Simulation summary

Calculations on the P_N–Fe_Ga center in wurtzite gallium nitride (charge 0, C3v symmetry, local vibrational mode: the highest of 2, 2-fold degenerate, in a phonon gap) with r²SCAN (remark: its lab check passed, but had no case like this) yield a harmonic wavenumber of 460 cm-1.

With r2SCAN+rVV10, we obtain for the band of the rock of CH3 bonded to C (mixed with the twist of CH2 bonded to C and three Mo; the lower in wavenumber of 2 such; one mode per cell) at the reacting site before the step Et* + H* → C2H6 (earlier: C2H6 dissociates at a bond to H) on bare Mo(110) surface (1.1 nm² cell) (remark: such values missed their lab check in r2SCAN+rVV10) a harmonic wavenumber of 947 cm-1 and a harmonic wavenumber with D in place of H of 700 cm-1.

With PBEsol, we obtain for the band of the Si-O stretch of OH bonded to Si (mixed with the bend of OH bonded to Si; motion of the slab's own bonds; 9 modes per cell) at the reacting site before the step O-SiMe3* + AlCl3 → O-AlCl2* + SiMe3Cl (earlier: SiMe3(NMe2) binds at O-H and loses NMe2 as HNMe2) on (101)-oriented alpha-cristobalite SiO2 with 4.9 Q3 Si-OH surface sites per nm² (1.6 nm² cell) (remark: such values missed their lab check in r2SCAN+rVV10) a harmonic wavenumber (intensity-weighted mean) of 908 cm-1.

With r2SCAN+rVV10, we obtain for a gain peak (mostly the symmetric C-H stretch of CH3 bonded to N; the lower in wavenumber of 2 such) in the infrared difference spectrum (after less before, reacting groups only, field normal to the surface, 20 cm-1 line width) of the step Hf(NMe2)4 → Hf(NMe2)3* + NMe2* on bare Al(111) surface (1.1 nm² cell) (remark: such values missed their lab check in r2SCAN+rVV10; the product may have lower forms) a harmonic wavenumber of 2903 cm-1.

Calculations on the band of the skeletal bend at CH bonded to two C (the 3rd highest in wavenumber of 3 such; one mode per cell) at the reacting site after the step N-H* + SiPh(OMe)3 → N-SiPh(OMe)2* + MeOH on β-Si3N4(0001) with 6.0 NH2/nm² and 6.0 NH/nm² (1.5 nm² cell) with r2SCAN+rVV10 (remark: such values missed their lab check in r2SCAN+rVV10; the product may have lower forms; less sure, as it couples to atoms that were held) yield a harmonic wavenumber of 395 cm-1 and a harmonic wavenumber with D in place of H of 342 cm-1.

Calculations on the band of the bend of SiH bonded to two Ge and Si (2 modes per cell) at the reacting site after the step SiH3CH3(g) → SiH2CH3* + H* (at the two atoms of one dimer (bare Si and bare Si)) on clean Si0.25Ge0.75(001)-2×1 (2.5 nm² cell) with rev-vdW-DF2 (remark: the product may have lower forms) yield a harmonic wavenumber (intensity-weighted mean) of 579 cm-1.

With PBEsol at r2SCAN's lattice, we obtain for the H_i–N_O center in alpha-quartz germanium dioxide (charge 0, C1 symmetry, local vibrational mode: the highest of 3, mainly a stretch of N-H) a harmonic wavenumber of 3270 cm-1.

Calculations on the band of the Ru-O stretch of O bonded to three Ru and Ti (the lower in wavenumber of 2 such; 2 modes per cell) at the reacting site after the step Ti(NMe2)4 → Ti(NMe2)3* + NMe2* on Ru(0001) + 1/4 ML O (hcp hollows, 2×2) (1.0 nm² cell) with r2SCAN+rVV10 (remark: such values missed their lab check in r2SCAN+rVV10; the product may have lower forms) yield a harmonic wavenumber (intensity-weighted mean) of 430 cm-1 and a harmonic wavenumber with D in place of H of 408 cm-1.